Relaxed structures from a DFT study of Ga on Si's site at the Si core of the Lomer edge dislocation in SiC (F-43m)

They can include metastable forms and reference structures, such as a clean host or a free molecule. Learned potentials proposed many of the starting structures, and made any amorphous part.

The defect in the dipole's cell (C280GaSi279, net moment 1 μB), relaxed in r2SCAN:
560
Lattice="15.3561 -15.482 -1.5404 15.3562 15.482 1.5401 0 0 12.3218" pbc="T T T"
Si 15.311 -13.823 0
C 13.913 -12.654 0.001
C 16.964 -12.728 0.001
Si 15.748 -9.398 0.001
Si 18.829 -9.443 0.003
Si 12.737 -9.32 0.001
Si 9.728 -9.207 0.001
C 20.434 -8.359 -0.001
C 14.276 -8.265 0
C 17.312 -8.305 0.001
C 8.187 -8.194 0.001
C 11.27 -8.207 0.001
Si 6.647 -5.159 0
Si 9.726 -5.158 0
Si 12.733 -5.068 0
Si 15.731 -4.988 0
Si 18.821 -4.95 0
Si 21.966 -4.882 0
Si 25.121 -4.882 0
C 8.185 -4.175 0
C 5.174 -4.058 0
C 11.195 -4.055 0
C 14.163 -3.905 0
C 17.215 -3.861 0
C 20.339 -3.792 0
C 26.747 -3.792 0
C 23.542 -3.694 0
Si 7.024 -1.039 0.012
Si 9.329 -1.026 0
Si 4.18 -0.675 0.011
Si 12.194 -0.67 0
Si 1.123 -0.583 0
Si 15.249 -0.581 0
Si 18.354 -0.516 0
Si 28.729 -0.518 0.001
Si 21.549 -0.366 0
Si 25.535 -0.367 0
C 5.847 0.331 0.077
C 15.064 -14.908 1.541
Si 14.073 -11.566 1.541
Si 17.123 -11.634 1.541
C 18.759 -10.563 1.54
C 15.663 -10.491 1.54
C 12.676 -10.375 1.541
Si 8.187 -7.182 1.541
Si 11.272 -7.185 1.541
Si 14.287 -7.195 1.54
Si 17.325 -7.192 1.541
Si 20.437 -7.208 1.54
Si 23.544 -7.211 1.54
C 6.64 -6.175 1.54
C 9.734 -6.175 1.54
C 12.777 -6.117 1.54
C 15.787 -6.082 1.54
C 18.868 -6.077 1.54
C 21.988 -6.038 1.54
Si 8.19 -3.175 1.542
Si 5.246 -3.019 1.542
Si 11.123 -3.011 1.539
Si 14.039 -2.819 1.54
Si 17.096 -2.758 1.54
Si 20.255 -2.668 1.54
Si 26.829 -2.668 1.541
Si 23.542 -2.539 1.54
C 9.601 -2.044 1.539
C 3.918 -1.765 1.546
C 12.445 -1.756 1.54
C 15.465 -1.67 1.54
C 18.559 -1.612 1.54
C 28.525 -1.613 1.541
C 21.77 -1.481 1.54
C 25.314 -1.482 1.541
Si 6.217 1.411 1.547
Si 10.141 1.438 1.539
Si 3.046 1.593 1.539
Si 13.329 1.599 1.54
Si 16.418 1.662 1.54
Si 19.439 1.757 1.54
Si 27.646 1.756 1.541
Si 22.254 2.084 1.541
Si 24.831 2.083 1.541
C 8.204 2.406 1.538
C 4.771 2.65 1.544
C 11.601 2.656 1.541
C 14.766 2.757 1.541
C 17.817 2.829 1.541
C 20.701 3.047 1.541
C 26.385 3.047 1.541
C 23.544 3.321 1.541
Si 6.627 5.934 1.536
Si 9.763 5.95 1.543
Si 12.907 6.041 1.542
Si 15.985 6.085 1.541
Si 18.994 6.162 1.541
Si 22.002 6.275 1.541
C 8.19 7.108 1.54
C 11.305 7.134 1.544
C 14.42 7.179 1.541
C 17.456 7.217 1.541
C 20.461 7.275 1.541
Si 18.994 10.41 1.541
Si 12.911 10.533 1.541
Si 15.998 10.493 1.541
C 14.515 11.622 1.541
C 17.564 11.576 1.541
C 6.769 -2.061 1.55
Si 15.313 -13.822 3.081
C 13.914 -12.654 3.081
C 16.967 -12.727 3.08
Si 15.747 -9.398 3.08
Si 18.829 -9.444 3.08
Si 12.737 -9.319 3.081
Si 9.728 -9.207 3.081
C 20.433 -8.357 3.08
C 14.276 -8.265 3.081
C 17.313 -8.306 3.08
C 8.187 -8.194 3.081
C 11.27 -8.207 3.081
Si 6.648 -5.161 3.081
Si 9.728 -5.16 3.081
Si 12.734 -5.069 3.08
Si 15.731 -4.987 3.08
Si 18.821 -4.95 3.08
Si 21.966 -4.882 3.081
Si 25.12 -4.882 3.081
C 8.188 -4.179 3.082
C 5.174 -4.062 3.083
C 11.197 -4.056 3.08
C 14.164 -3.905 3.08
C 17.215 -3.861 3.08
C 20.339 -3.792 3.081
C 26.747 -3.792 3.081
C 23.542 -3.694 3.081
Si 7.035 -1.042 3.084
Si 9.336 -1.036 3.081
Si 4.176 -0.681 3.083
Si 12.197 -0.675 3.08
Si 1.124 -0.585 3.081
Si 15.25 -0.582 3.081
Si 18.354 -0.516 3.081
Si 28.73 -0.517 3.081
Si 21.549 -0.366 3.081
Si 25.535 -0.367 3.081
C 5.892 0.373 3.097
C 10.479 0.377 3.081
C 2.796 0.512 3.081
C 13.578 0.515 3.081
C 16.665 0.576 3.081
C 19.761 0.672 3.081
C 27.325 0.672 3.081
C 22.724 1.067 3.081
C 24.361 1.067 3.081
Si 8.193 3.572 3.078
Si 4.909 3.757 3.081
Si 11.47 3.761 3.08
Si 14.609 3.85 3.081
Si 17.658 3.917 3.081
Si 20.609 4.099 3.081
Si 26.477 4.099 3.081
Si 23.543 4.286 3.081
C 6.598 4.777 3.08
C 9.783 4.784 3.081
C 12.974 4.922 3.081
C 16.068 4.992 3.081
C 19.054 5.107 3.081
C 22.013 5.269 3.081
C 25.073 5.269 3.081
Si 11.299 8.279 3.082
Si 14.406 8.289 3.081
Si 17.443 8.285 3.081
Si 20.458 8.296 3.081
C 9.742 9.445 3.081
C 12.865 9.408 3.082
C 15.943 9.4 3.081
C 18.952 9.363 3.081
Si 14.633 12.723 3.081
Si 17.687 12.657 3.083
C 16.263 13.811 3.081
C 15.064 -14.908 4.621
Si 14.072 -11.565 4.621
Si 17.123 -11.634 4.62
C 18.759 -10.563 4.619
C 15.663 -10.491 4.62
C 12.676 -10.375 4.621
Si 8.187 -7.182 4.622
Si 11.273 -7.186 4.622
Si 14.287 -7.195 4.621
Si 17.325 -7.192 4.62
Si 20.437 -7.208 4.621
Si 23.544 -7.211 4.621
C 6.64 -6.176 4.622
C 9.734 -6.176 4.622
C 12.777 -6.117 4.621
C 15.787 -6.082 4.62
C 18.868 -6.077 4.621
C 21.988 -6.038 4.621
Si 8.189 -3.175 4.622
Si 5.248 -3.019 4.622
Si 11.124 -3.014 4.621
Si 14.04 -2.82 4.621
Si 17.096 -2.759 4.621
Si 20.255 -2.668 4.621
Si 26.829 -2.668 4.621
Si 23.542 -2.539 4.621
C 6.769 -2.053 4.622
C 9.603 -2.047 4.622
C 3.925 -1.762 4.621
C 12.446 -1.757 4.621
C 15.465 -1.67 4.621
C 18.559 -1.612 4.621
C 28.526 -1.613 4.621
C 21.77 -1.481 4.621
C 25.315 -1.481 4.621
Si 6.235 1.431 4.621
Si 10.142 1.435 4.621
Si 3.049 1.595 4.621
Si 13.328 1.598 4.621
Si 16.418 1.662 4.621
Si 19.438 1.757 4.621
Si 27.647 1.757 4.621
Si 22.254 2.084 4.621
Si 24.832 2.084 4.621
C 8.191 2.407 4.621
C 4.778 2.653 4.62
C 11.598 2.655 4.621
C 14.764 2.757 4.621
C 17.816 2.829 4.621
C 20.701 3.047 4.621
C 26.385 3.047 4.621
C 23.544 3.321 4.621
Si 6.624 5.94 4.621
Si 9.756 5.943 4.621
Si 12.904 6.039 4.621
Si 15.984 6.084 4.621
Si 18.993 6.162 4.621
Si 22.002 6.275 4.621
C 8.188 7.108 4.621
C 11.301 7.13 4.621
C 14.418 7.177 4.621
C 17.454 7.217 4.621
C 20.461 7.275 4.621
Si 18.993 10.408 4.622
Si 12.91 10.534 4.621
Si 15.997 10.491 4.622
C 14.515 11.622 4.621
C 17.562 11.572 4.622
C 5.891 0.373 6.145
Si 15.31 -13.823 6.162
C 13.913 -12.654 6.161
C 16.963 -12.728 6.16
Si 15.747 -9.398 6.16
Si 18.828 -9.442 6.157
Si 12.737 -9.32 6.161
Si 9.728 -9.207 6.162
C 20.434 -8.358 6.161
C 14.275 -8.265 6.161
C 17.312 -8.304 6.159
C 8.187 -8.194 6.162
C 11.27 -8.207 6.162
Si 6.648 -5.161 6.163
Si 9.728 -5.16 6.162
Si 12.734 -5.069 6.162
Si 15.731 -4.988 6.161
Si 18.821 -4.95 6.161
Si 21.966 -4.883 6.161
Si 25.12 -4.882 6.161
C 8.188 -4.178 6.162
C 5.174 -4.062 6.16
C 11.196 -4.056 6.162
C 14.164 -3.905 6.161
C 17.215 -3.861 6.161
C 20.339 -3.792 6.161
C 26.747 -3.792 6.161
C 23.542 -3.694 6.161
Si 7.035 -1.042 6.159
Si 9.336 -1.036 6.162
Si 4.176 -0.681 6.159
Si 12.197 -0.675 6.162
Si 1.124 -0.585 6.162
Si 15.25 -0.582 6.161
Si 18.354 -0.516 6.161
Si 28.73 -0.517 6.161
Si 21.549 -0.366 6.161
Si 25.535 -0.367 6.161
C 10.479 0.378 6.162
C 2.795 0.512 6.16
C 13.578 0.516 6.161
C 16.665 0.576 6.161
C 19.761 0.672 6.161
C 27.325 0.672 6.161
C 22.724 1.067 6.161
C 24.361 1.067 6.161
Si 8.193 3.572 6.165
Si 4.908 3.758 6.16
Si 11.47 3.761 6.162
Si 14.609 3.85 6.161
Si 17.658 3.917 6.161
Si 20.609 4.099 6.161
Si 26.477 4.099 6.161
Si 23.543 4.287 6.161
C 6.598 4.777 6.162
C 9.782 4.784 6.161
C 12.974 4.922 6.161
C 16.068 4.992 6.161
C 19.054 5.108 6.161
C 22.013 5.269 6.162
C 25.073 5.27 6.162
Si 11.298 8.279 6.16
Si 14.406 8.288 6.161
Si 17.442 8.285 6.161
Si 20.458 8.295 6.162
C 9.742 9.445 6.161
C 12.865 9.408 6.16
C 15.942 9.398 6.161
C 18.951 9.362 6.162
Si 14.633 12.722 6.161
Si 17.687 12.657 6.161
C 16.264 13.811 6.161
C 15.059 -14.909 7.701
Si 14.071 -11.567 7.702
Si 17.121 -11.636 7.701
C 18.752 -10.557 7.695
C 15.66 -10.491 7.701
C 12.675 -10.375 7.702
Si 8.187 -7.182 7.702
Si 11.272 -7.185 7.702
Si 14.287 -7.195 7.701
Si 17.325 -7.193 7.701
Si 20.436 -7.209 7.702
Si 23.545 -7.212 7.702
C 6.64 -6.175 7.703
C 9.734 -6.175 7.703
C 12.777 -6.117 7.702
C 15.787 -6.082 7.701
C 18.868 -6.078 7.701
C 21.988 -6.039 7.701
Si 8.19 -3.174 7.703
Si 5.245 -3.019 7.701
Si 11.123 -3.011 7.703
Si 14.039 -2.819 7.702
Si 17.095 -2.759 7.701
Si 20.255 -2.668 7.701
Si 26.829 -2.669 7.701
Si 23.542 -2.539 7.701
C 6.769 -2.059 7.694
C 9.601 -2.043 7.705
C 3.917 -1.766 7.696
C 12.445 -1.756 7.702
C 15.465 -1.67 7.701
C 18.559 -1.612 7.701
C 28.525 -1.613 7.701
C 21.77 -1.481 7.701
C 25.314 -1.482 7.701
Si 6.216 1.412 7.694
Si 10.141 1.438 7.703
Si 3.045 1.594 7.702
Si 13.329 1.599 7.702
Si 16.418 1.662 7.702
Si 19.439 1.757 7.701
Si 27.646 1.756 7.701
Si 22.254 2.084 7.701
Si 24.831 2.084 7.702
C 8.203 2.406 7.704
C 4.77 2.651 7.696
C 11.601 2.656 7.701
C 14.766 2.757 7.701
C 17.817 2.829 7.701
C 20.701 3.047 7.701
C 26.385 3.047 7.702
C 23.543 3.321 7.702
Si 6.627 5.934 7.705
Si 9.763 5.95 7.699
Si 12.907 6.041 7.701
Si 15.985 6.085 7.702
Si 18.994 6.162 7.702
Si 22.002 6.275 7.702
C 8.19 7.107 7.702
C 11.305 7.134 7.699
C 14.42 7.178 7.701
C 17.455 7.217 7.702
C 20.461 7.275 7.702
Si 18.993 10.408 7.702
Si 12.91 10.533 7.701
Si 15.997 10.491 7.701
C 14.514 11.621 7.701
C 17.562 11.572 7.7
Si 15.305 -13.824 9.242
C 13.908 -12.654 9.242
C 16.947 -12.729 9.241
Si 15.748 -9.399 9.241
Si 18.829 -9.446 9.241
Si 12.737 -9.32 9.242
Si 9.728 -9.207 9.242
C 20.434 -8.36 9.241
C 14.275 -8.265 9.242
C 17.312 -8.306 9.241
C 8.187 -8.194 9.242
C 11.27 -8.207 9.242
Si 6.647 -5.159 9.243
Si 9.725 -5.158 9.243
Si 12.733 -5.069 9.242
Si 15.73 -4.988 9.242
Si 18.82 -4.95 9.241
Si 21.966 -4.883 9.241
Si 25.121 -4.882 9.241
C 8.185 -4.174 9.244
C 5.175 -4.058 9.243
C 11.195 -4.055 9.243
C 14.163 -3.905 9.242
C 17.215 -3.861 9.241
C 20.339 -3.792 9.241
C 26.747 -3.792 9.242
C 23.543 -3.695 9.241
Si 7.024 -1.038 9.235
Si 9.33 -1.025 9.244
Si 4.179 -0.675 9.232
Si 12.194 -0.67 9.243
Si 1.123 -0.584 9.242
Si 15.249 -0.581 9.242
Si 18.354 -0.516 9.242
Si 28.729 -0.518 9.241
Si 21.549 -0.366 9.242
Si 25.535 -0.367 9.242
C 5.844 0.331 9.163
C 10.481 0.384 9.245
C 2.784 0.512 9.241
C 13.579 0.516 9.242
C 16.666 0.576 9.242
C 19.761 0.672 9.242
C 27.323 0.671 9.242
C 22.724 1.067 9.242
C 24.361 1.067 9.242
Si 8.23 3.576 9.246
Si 4.904 3.748 9.242
Si 11.48 3.765 9.242
Si 14.613 3.851 9.242
Si 17.66 3.917 9.242
Si 20.609 4.099 9.242
Si 26.477 4.099 9.242
Si 23.543 4.286 9.242
C 6.605 4.767 9.247
C 9.799 4.799 9.234
C 12.981 4.925 9.241
C 16.071 4.993 9.242
C 19.056 5.108 9.242
C 22.014 5.269 9.242
C 25.073 5.27 9.242
Si 11.299 8.279 9.241
Si 14.407 8.289 9.242
Si 17.443 8.286 9.242
Si 20.458 8.296 9.242
C 9.743 9.445 9.242
C 12.866 9.408 9.241
C 15.943 9.4 9.242
C 18.952 9.363 9.242
Si 14.633 12.722 9.242
Si 17.686 12.657 9.239
C 16.262 13.811 9.241
C 15.06 -14.909 10.782
Si 14.071 -11.567 10.782
Si 17.122 -11.637 10.782
C 18.752 -10.559 10.786
C 15.661 -10.491 10.782
C 12.675 -10.375 10.782
Si 8.187 -7.182 10.782
Si 11.272 -7.185 10.782
Si 14.287 -7.195 10.782
Si 17.325 -7.193 10.782
Si 20.436 -7.209 10.781
Si 23.545 -7.212 10.781
C 6.639 -6.175 10.783
C 9.733 -6.175 10.782
C 12.777 -6.117 10.782
C 15.787 -6.082 10.782
C 18.868 -6.078 10.781
C 21.988 -6.039 10.781
Si 8.185 -3.167 10.783
Si 5.245 -3.012 10.783
Si 11.12 -3.009 10.782
Si 14.038 -2.818 10.782
Si 17.095 -2.758 10.782
Si 20.255 -2.668 10.782
Si 26.829 -2.668 10.782
Si 23.542 -2.539 10.782
C 6.765 -2.043 10.784
C 9.598 -2.04 10.783
C 3.924 -1.754 10.782
C 12.444 -1.755 10.782
C 15.464 -1.67 10.782
C 18.559 -1.612 10.782
C 28.525 -1.613 10.782
C 21.77 -1.481 10.782
C 25.314 -1.482 10.782
Ga 6.356 1.444 10.784
Si 10.15 1.465 10.782
Si 3.046 1.599 10.782
Si 13.334 1.603 10.782
Si 16.42 1.662 10.782
Si 19.439 1.757 10.782
Si 27.644 1.755 10.782
Si 22.254 2.084 10.782
Si 24.831 2.083 10.782
C 8.344 2.449 10.782
C 4.673 2.694 10.779
C 11.622 2.659 10.782
C 14.772 2.758 10.782
C 17.819 2.829 10.782
C 20.702 3.047 10.782
C 26.383 3.047 10.782
C 23.544 3.321 10.782
Si 6.627 5.933 10.782
Si 9.764 5.948 10.782
Si 12.909 6.041 10.782
Si 15.986 6.085 10.782
Si 18.994 6.162 10.782
Si 22.002 6.275 10.782
C 8.191 7.107 10.782
C 11.306 7.133 10.782
C 14.421 7.179 10.782
C 17.456 7.218 10.782
C 20.461 7.275 10.782
Si 18.994 10.41 10.783
Si 12.911 10.533 10.782
Si 15.998 10.493 10.782
C 14.515 11.622 10.782
C 17.564 11.576 10.782
C 10.481 0.383 12.32
C 2.785 0.512 12.322
C 13.579 0.516 12.322
C 16.666 0.576 12.322
C 19.761 0.672 12.322
C 27.323 0.671 12.322
C 22.724 1.067 12.322
C 24.361 1.067 12.322
Si 8.231 3.576 12.318
Si 4.906 3.746 12.32
Si 11.48 3.765 12.322
Si 14.613 3.851 12.322
Si 17.66 3.917 12.322
Si 20.609 4.099 12.322
Si 26.477 4.098 12.323
Si 23.543 4.286 12.322
C 6.605 4.767 12.317
C 9.799 4.799 12.33
C 12.981 4.925 12.323
C 16.071 4.993 12.322
C 19.056 5.108 12.322
C 22.014 5.269 12.322
C 25.073 5.269 12.323
Si 11.299 8.279 12.323
Si 14.407 8.29 12.323
Si 17.444 8.286 12.322
Si 20.458 8.296 12.323
C 9.743 9.445 12.322
C 12.866 9.408 12.323
C 15.944 9.4 12.322
C 18.952 9.364 12.323
Si 14.634 12.723 12.322
Si 17.691 12.663 12.322
C 16.262 13.811 12.322
